With r2SCAN on HSE06 geometries, we obtain for a Ca atom occupying an Al lattice site adjacent to Cu in an interstitial position (Ca_Al–Cu_i) in α-Al2O3 (charge -1, spin 1/2, about C3 symmetry, nucleus: Cu with 6 O at 2.10 to 2.24 Å and 1 Al at 2.14 Å, part of the defect, 2.14 Å from the atom with the most spin) (remark: transition-metal guests' couplings missed their lab check; this charge is never the stable one; much of the isotropic part may be the PAW potential's error; the orbital term is left out, and may be large) an isotropic ⁶³Cu hyperfine coupling a of 2094 MHz.